Computed values

Y2Co3O8 (R-3m, rhombohedral) by a learned potential, on a structure that the potential relaxed and DFT didn't -> volume of the MLFF-optimized structure without DFT optimization 11.14 Å³ per atom, formation energy from a machine-learning potential on its own relaxed structure without DFT relaxation -2.243 eV/atom, energy relative to competing phases from a machine-learning potential, on a geometry optimized with the potential but not with DFT 71 meV/atom
Ni3MnO5 (P2_1/m, monoclinic) by a learned potential, on a structure that the potential relaxed and DFT didn't -> volume of the MLFF-optimized structure without DFT optimization 9.66 Å³ per atom, formation energy from a machine-learning potential on its own relaxed structure without DFT relaxation -1.384 eV/atom, energy relative to competing phases from a machine-learning potential, on a geometry optimized with the potential but not with DFT 89 meV/atom
VO3H3 (R3c) by a learned potential, on a structure that the potential relaxed and DFT didn't -> volume of the MLFF-optimized structure without DFT optimization 7.69 Å³ per atom, formation energy from a machine-learning potential on its own relaxed structure without DFT relaxation -1.604 eV/atom, energy relative to competing phases from a machine-learning potential, on a geometry optimized with the potential but not with DFT 48 meV/atom
BaAlSbH2 (Pnma, orthorhombic) by a learned potential, on a structure that the potential relaxed and DFT didn't -> volume of the MLFF-optimized structure without DFT optimization 27.12 Å³ per atom, formation energy from a machine-learning potential on its own relaxed structure without DFT relaxation -0.521 eV/atom, energy relative to competing phases from a machine-learning potential, on a geometry optimized with the potential but not with DFT 72 meV/atom